First-principles data

According to DFT-r2SCAN, NaCdIn2(PO4)3 (space group C2/c) has a bulk modulus K of 92 GPa.